DFT results

Formula & Case & Functional & Remark & net Ir GPC at 100 °C [atoms/nm²] & net Ir GPC at 200 °C [atoms/nm²] \\
\hline
thermal atomic layer deposition of iridium on the Ir(111) surface from IrCp(C2H4)2 followed by N2O & doses: 10 Pa for 2 s then 100 Pa for 10 s, with 5 s purges & a mean-field microkinetic model on optB88-vdW//rev-vdW-DF2 (worse than guessing on published processes) & this model missed its lab check; the model has no sink for the precursor's carbon, so any that stays limits growth; no growth of Ir, with solid C favoured; that may be false, as this functional puts deposition too far uphill & 0.00 & 0.00 \\